Calculated properties

Calculations on Li2Se3Sn (Imm2) with SG4 yield a me* of 0.23 mₑ.
Calculations on Ca2GaO6Sb (C2/m) with HLE17 yield a me* of 0.43 mₑ.
Calculations on SSeSn4Te2 (Pm) with DFT (r2SCAN) yield a me* of 0.23 mₑ.
Calculations on B2BaS6Si (P1) with DFT (PBEsol) yield a me* of 0.47 mₑ.